First-principles data

## Ba2ThMn2As4 in R-3m
DFT-r2SCAN results
total magnetic moment per atom: 0.0 Bohr magnetons per atom

## Pb(IO3)F in Pm
DFT-r2SCAN results
calculated density: 6.57 g/cm^3
energy above the convex hull of competing phases: 49 meV atom⁻¹
E_coh: 3.29 eV/atom

## Pb2MgF6 in P-3m1
DFT-HSE06 results
theoretical Eg: 6.1 eV

## Ca3Cu2FeN4 in P-4m2
DFT-r2SCAN results
volume: 14 Å³/atom